LiPa₂O₅ (C2/c, No. 15) by r2SCAN -> net spin moment 0.12 μB per atom
CaLa₂Y (R3̄m, No. 166) by r2SCAN -> net spin moment 0.00 μB per atom